[DFT-PBEsol] NbRuIr2 (P4/mmm): atomic volume = 14.5 A^3/atom
[hybrid DFT (HSE06)] Gd4BiSbO4 (P4/mmm): atomic volume = 20.6 A^3/atom
[N12] MnPtNi2N (P4/mmm), all spins aligned parallel: atomic volume = 10.8 A^3/atom
[DFT (r2SCAN)] K2MoBr5I (I4mm): atomic volume = 33.9 A^3/atom